First-principles data

Q: What does rVV10 give for InGaTeS2 (space group Cmc21)?
A: The bulk modulus B is 34 GPa.

Q: What does PBEsol give for SnPbInI7 (space group Cm)?
A: The bulk modulus B is 13 GPa.

Task: estimate the LDA result for VPd2Ag (space group P4/mmm).
Answer: bulk modulus B 197 GPa

Q: What does PBEsol give for WIr2Cu (space group I4/mmm)?
A: The bulk modulus B is 326 GPa.

Q: What does PBEsol give for Sr2Lu2Cu2SeS5 (space group Cm)?
A: The bulk modulus B is 63 GPa.

Q: What does SevenNet-l3i5 (machine-learned potential) give for MgAg2SnS4 (space group I-42m)?
A: The bulk modulus B is 51 GPa.

Q: What does PET-MAD-S 1.6 (machine-learned potential) give for Hg3Cd5S5Se3 (space group P3m1)?
A: The bulk modulus B is 54 GPa.

Q: What does SevenNet-0 (machine-learned potential) give for Nb2IrRh (space group P4/mmm)?
A: The bulk modulus B is 238 GPa.